amorphous In-Ga-Zn oxide (In:Ga:Zn = 2:3:1), O atom (neighbours Ga at 1.83 Å (which has 4 O), Ga at 1.86 Å (4 O), Ga at 1.92 Å (5 O)), defect-free, quenched sample 8 / HSE06 ΔSCF on r2SCAN geometries (remark: not checked against measurements; a learned potential made the glass) / O 1s core-level binding energy shift relative to the O average in the defect-free film 0.42 eV
baddeleyite (ZrO$_2$), strontium–carbon defect pair ($\mathrm{Sr_{Zr}}$–$\mathrm{C_{O}}$), charge +2, on the O site with 3 Zr at 2.05 to 2.16 Å, atom: O with 1 C at 1.31 Å, 2 Zr at 2.16 to 2.35 Å and 1 Sr at 2.40 Å, 1.3 Å from the defect / HSE06 ΔSCF on r2SCAN geometries (remark: such values missed their lab check) / O 1s core-level shift relative to the same site in the perfect crystal 3.35 eV / O 1s core-level binding energy shift relative to the average over O sites in the perfect crystal 3.10 eV
model 3 of the SiO$_2$/Si(001) interface, O atom (bonded to 2 Si at 1.62 to 1.63 Å with an angle of 137°; 3.5 Å from the defect's centre; 3.0 Å into the amorphous SiO2 from the interface) at a Si dangling bond (backed by three Si, a centre of the Pb family) with added NH2 (charge 0; 0.1 Å into the amorphous SiO2 from the interface) in a stack / HSE06 ΔSCF (remark: atoms' shifts narrowly missed their lab check; one small model of the interface) / E$_B$ − ⟨E$_B$⟩ for O 1s (average taken inside the amorphous SiO$_2$ without the defect) -0.09 eV
amorphous In-Ga-Zn oxide (In:Ga:Zn = 1:4:1), O atom (of a hydroxyl; neighbours Ga at 1.91 Å (which has 5 O), In at 2.22 Å (5 O), Ga at 2.30 Å (5 O); H at 1.022 Å; 1.02 Å from the defect) at interstitial H (charge +1; as a hydroxyl; nearest metals Ga at 2.3 Å, In at 2.5 Å, In at 2.5 Å, Ga at 2.6 Å and Ga at 2.8 Å) / r2SCAN ΔSCF (remark: a learned potential made the glass; without the cell's charged background, about 0.2 eV higher per unit of positive charge) / O 1s core-level binding energy shift relative to the O average in the defect-free film 1.28 eV
amorphous Ga-Zn oxide (Ga:Zn = 1:5), O atom (neighbours Ga at 1.84 Å (which has 4 O), Zn at 1.98 Å (4 O), Zn at 2.06 Å (4 O), Zn at 2.09 Å (4 O); 3.83 Å from the defect) at interstitial H (charge -1; as H on metal; nearest metals Zn at 1.6 Å, Zn at 1.7 Å, Ga at 3.3 Å, Zn at 3.4 Å and Zn at 3.5 Å) / r2SCAN ΔSCF (remark: not checked against measurements; a learned potential made the glass; usually not the lowest form at this charge; includes a lasting rearrangement of the glass; without the cell's charged background, about 0.2 eV higher per unit of positive charge) / O 1s core-level binding energy shift relative to the O average in the defect-free film 0.42 eV
HfZrO4 (space group Pc), Mg on Hf's site next to Sc on Hf's site, polar orthorhombic phase, Hf and Zr in alternate (001) planes, charge -1, atom: O with 1 O at 1.50 Å, 1 Sc at 2.17 Å, 1 Mg at 2.29 Å and 2 Zr at 2.31 to 2.85 Å, 2.2 Å from the defect / r2SCAN ΔSCF (remark: such values missed their lab check) / O 1s core-level shift relative to the same site in the perfect crystal 2.11 eV / O 1s core-level binding energy shift relative to the average over O sites in the perfect crystal 1.89 eV / initial-state O 1s binding-energy shift with respect to the corresponding site in the pristine crystal 2.01 eV / final-state term of the O 1s CLS (referenced to the equivalent site in the defect-free bulk) 0.10 eV
indium zinc oxide (amorphous, 1 In per 2 Zn), O atom (of those within 4 Å) whose 1s level changes most at an O vacancy holding two H (charge 0) / r2SCAN ΔSCF (remark: not checked against measurements; a learned potential made the glass; some sites include a lasting rearrangement of the glass) / average O 1s chemical shift from the mean oxygen binding energy in the defect-free film (8 sites) -0.14 eV / XPS binding-energy shift of O 1s from the oxygen average in the defect-free film (lowest value among 8 sites) -0.66 eV / O 1s core-level shift (CLS) from the mean O 1s BE of the defect-free film, maximum across 8 sites 0.61 eV / 1σ of the O 1s CLS (N = 8 sites) 0.44 eV / chemical shift of the O 1s binding energy with respect to its average in the defect-free film, averaged over the 3 O atoms bound to 2 In and 1 Zn -0.16 eV / chemical shift of the O 1s binding energy with respect to its average in the defect-free film, averaged over the 3 O atoms bound to 2 In and 2 Zn -0.05 eV
α-cristobalite SiO$_2$(101) surface with 4.9 single silanol groups per nm², O atom (in Cl2H2O2W; bonded to H and W; accepting an H bond from O; one of 2 alike) of the adsorbed product of the step O-WCl3(OH)* + H2O → O-WCl2(OH)2* + HCl (earlier: WCl5 binds at O-H and loses Cl as HCl, then H2O replaces the grafted group's Cl with OH, releasing HCl), coverage 0.61 per nm² / r2SCAN ΔSCF on r2SCAN+rVV10 geometries (remark: not checked against measurements; the product may have lower forms) / O 1s core-level shift with respect to O bound to 2 H atoms in gaseous H$_2$O -2.02 eV / O 1s initial-state shift vs. O bound to 2 H in H$_2$O(g) 1.00 eV / final-state relaxation contribution to the O 1s chemical shift from oxygen bonded to 2 hydrogen atoms in the free H$_2$O molecule -3.02 eV
indium gallium oxide (amorphous, 2 In per 1 Ga), O atom (neighbours Ga at 1.84 Å (which has 4 O), In at 2.10 Å (5 O), In at 2.11 Å (5 O)), defect-free, quenched sample 8 / LAK ΔSCF on r2SCAN geometries (remark: not checked against measurements; a learned potential made the glass) / O 1s core-level binding energy shift relative to the O average in the defect-free film 0.06 eV
HfO2/SiO2 on Si(001) (model 2), O atom (bonded to 2 Si at 1.63 to 1.64 Å with an angle of 151°; 2.0 Å from the defect's centre; 0.1 Å into the Si from the Si/SiO2 interface at the channel's lower face) at a Si dangling bond (backed by two Si and one O) with added F (charge 0; at the Si/SiO2 interface at the channel's lower face) in a stack / r2SCAN ΔSCF on HSE06 geometries (remark: atoms' shifts narrowly missed their lab check; one small model of the interface; includes this model's interface dipole) / O 1s BE shift vs. the mean BE inside defect-free a-SiO$_2$ on the channel's top surface -1.25 eV
m-HfO$_2$(001) on a-SiO$_2$, O atom (bonded to 3 Si at 1.79 to 1.84 Å; 3.9 Å from the defect's centre; 4.8 Å into the amorphous SiO2 from the other interface) at an O vacancy (charge +2; 6.2 Å into the amorphous SiO2 from the interface) in a stack / r2SCAN ΔSCF on HSE06 geometries (remark: atoms' shifts narrowly missed their lab check; one small model of the interface; includes a wider rearrangement of the stack; not converged with the cell's size; includes this model's interface dipole) / O 1s XPS peak shift on the binding-energy scale, measured from the mean position inside the defect-free monoclinic-phase HfO$_2$ 4.28 eV
a-HfO$_2$ on a-In$_2$O$_3$, O atom (bonded to 1 H at 1.02 Å and 3 In at 2.17 to 2.26 Å; bonded to the added H; 3.4 Å into the amorphous In2O3 from the interface) at an O vacancy with added 2 H (charge +4; 5.2 Å into the amorphous In2O3 from the interface) in a stack / HSE06 ΔSCF (remark: atoms' shifts narrowly missed their lab check; one small model of the interface; includes a wider rearrangement of the stack; an unsure alignment; the passivant doesn't stay bonded at the defect) / E$_B$ − ⟨E$_B$⟩ for O 1s (average taken inside the amorphous In$_2$O$_3$ without the defect) 1.37 eV
indium gallium oxide (amorphous, 3 In per 1 Ga), O atom (neighbours Ga at 1.86 Å (which has 4 O), In at 2.07 Å (6 O), In at 2.09 Å (6 O); 2.92 Å from the defect) at an O vacancy (charge +2; the missing O was bonded to 4 In; nearest metals In at 2.5 Å, In at 2.6 Å, In at 2.7 Å, In at 2.8 Å and Ga at 2.9 Å) / r2SCAN ΔSCF (remark: not checked against measurements; a learned potential made the glass; without the cell's charged background, about 0.2 eV higher per unit of positive charge) / O 1s core-level binding energy shift relative to the O average in the defect-free film -0.09 eV
rutile GeO2 (space group P42/mnm), vanadium (V, which isn't a vacancy) on Ge's site, charge +1, atom: O with 1 V at 1.85 Å and 2 Ge at 1.92 to 1.95 Å, 1.9 Å from the defect / HSE06 ΔSCF on r2SCAN geometries (remark: such values missed their lab check) / O 1s BE shift vs. pristine crystal 0.23 eV
hydroxylated h-La$_2$O$_3$(0001) with 10.0 OH nm⁻², surface O atom (bonded to 5 La; 3.3 Å below the adsorbate-free surface's top heavy atom) beside reacted HCOOH (split into CHO2 (on La) and H (on O)), coverage 0.83 per nm² / HSE06 ΔSCF on r2SCAN+rVV10 geometries (remark: its lab check passed, but had no case like this; one of several forms of this termination; the surface is metastable, as it has a lower form; the substrate's O line converged slowly; other products may be lower; a little less sure, as it converged slowly) / O 1s binding energy shift relative to the substrate peak -0.29 eV
indium gallium oxide (amorphous, 1 In per 2 Ga), O atom (of those within 4 Å) whose 1s level changes most at an O vacancy holding one H (charge +1) / HSE06 ΔSCF on r2SCAN geometries (remark: not checked against measurements; a learned potential made the glass; without the cell's charged background, about 0.2 eV higher per unit of positive charge; some sites aren't minima in HSE06; some sites include a lasting rearrangement of the glass) / chemical shift of the O 1s binding energy with respect to its average in the defect-free film, averaged over the 11 O atoms bound to 1 In and 2 Ga 0.23 eV
amorphous InGaZnO$_4$ with 6.9 OH groups/nm², O atom (in C4H13HfN2O; bonded to H and Hf; accepting an H bond from O) of the adsorbed product of the step O-Hf(NMe2)3* + H2O → O-Hf(NMe2)2(OH)* + HNMe2 (earlier: Hf(NMe2)4 binds at O-H and loses NMe2 as HNMe2), coverage 0.86 per nm² / HSE06 ΔSCF on r2SCAN+rVV10 geometries (remark: not checked against measurements; one small patch, and a learned potential made the glass; the surface is metastable, as it has a lower form; the product may have lower forms) / O 1s core-level shift with respect to O bound to 2 H atoms in gaseous H$_2$O -3.76 eV
H/Ru(0001) (1 ML, fcc hollow), O atom (in a molecule with no bond to the surface; bonded to C and Hf; O-C 1.39 Å, O-Hf 1.90 Å) of intact adsorbed Hf(OMe)4, coverage 0.99 per nm² / PBEsol ΔSCF on r2SCAN+rVV10 geometries (remark: not checked against measurements; the hole is probably overscreened in this small cell) / core-level O 1s binding-energy shift (relative to O bonded to C and Hf in gaseous Hf(OMe)4, after adding the adsorbate-free surface's work function) 0.37 eV
a-Al$_2$O$_3$ on a-InGaZnO$_4$, O atom (bonded to 1 Al at 1.79 Å, 1 Ga at 1.80 Å and 1 In at 2.23 Å; 2.4 Å from the defect's centre; 0.4 Å into the amorphous InGaZnO4 from the interface) at an O vacancy (charge +2; 0.2 Å into the amorphous InGaZnO4 from the interface) in a stack / r2SCAN ΔSCF on HSE06 geometries (remark: atoms' shifts narrowly missed their lab check; one small model of the interface; includes a wider rearrangement of the stack; not converged with the cell's size) / E$_B$ − ⟨E$_B$⟩ for O 1s (average taken inside the amorphous InGaZnO$_4$ without the defect) 0.87 eV
4H-SiC with a nitrided SiO$_2$ dielectric on its polar faces, O atom (bonded to 1 C at 1.43 Å and 1 Si at 1.62 Å with an angle of 135°; 2.6 Å from the defect's centre; 0.6 Å into the amorphous SiO2 from the interface at the C face (000-1) of 4H-SiC) at interstitial H (charge +1; at the interface at the C face (000-1) of 4H-SiC) in a stack / PBEsol ΔSCF on HSE06 geometries (remark: atoms' shifts narrowly missed their lab check; one small model of the interface) / O 1s BE shift vs. the same atom without the defect 0.52 eV / initial-state part of the defect-induced O 1s BE shift (same atom, with vs. without the defect) 0.58 eV / final-state component of the O 1s CLS vs. the same atom in the defect-free cell -0.06 eV
gallium zinc oxide (amorphous, 2 Ga per 1 Zn), O atom (neighbours Ga at 1.83 Å (which has 4 O), Ga at 1.85 Å (5 O), Ga at 1.98 Å (4 O); 2.53 Å from the defect) at interstitial H (charge -1; as H on metal; nearest metals Ga at 1.6 Å, Ga at 2.5 Å, Zn at 2.6 Å, Ga at 2.9 Å and Ga at 3.1 Å) / LAK ΔSCF on r2SCAN geometries (remark: not checked against measurements; a learned potential made the glass; usually not the lowest form at this charge; without the cell's charged background, about 0.2 eV higher per unit of positive charge) / O 1s core-level binding energy shift relative to the O average in the defect-free film -0.15 eV
TiN(111), with a full layer of NH in the places of the next N, O atom (bonded to Ti of the surface; accepting an H bond from O) of reacted H2O2 (split into O (on Ti) and H2O (with no bond to the surface)), coverage 1.08 per nm² / RPBE ΔSCF on r2SCAN+rVV10 geometries (remark: not checked against measurements; an idealized termination; other products may be lower) / O 1s CLS (ref. O bonded to H and O in gaseous H$_2$O$_2$, work function of the adsorbate-free surface added) -9.13 eV
gallium zinc oxide (amorphous, 1 Ga per 2 Zn), O atom (neighbours Ga at 1.85 Å (which has 4 O), Ga at 1.92 Å (4 O), Zn at 1.96 Å (4 O); 2.76 Å from the defect) at an O vacancy (charge 0; the missing O was bonded to 2 Ga and 1 Zn; nearest metals Zn at 1.5 Å, Ga at 1.9 Å, Ga at 2.4 Å, Zn at 3.2 Å and Zn at 3.4 Å) / LAK ΔSCF on r2SCAN geometries (remark: not checked against measurements; a learned potential made the glass) / O 1s core-level binding energy shift relative to the O average in the defect-free film 0.49 eV
o-Hf$_{0.5}$Zr$_{0.5}$O$_2$(100) on a-Al$_2$O$_3$, O atom (bonded to 3 Al at 1.77 to 1.85 Å; 2.7 Å from the defect's centre; 2.4 Å into the amorphous Al2O3 from the interface) at an O vacancy (charge -1; spin moment 1 μB; at the interface) in a stack / HSE06 ΔSCF (remark: atoms' shifts narrowly missed their lab check; one small model of the interface; the alloy is an ordered stand-in; the mean of any spin-split line) / O 1s BE shift vs. the same atom without the defect -0.39 eV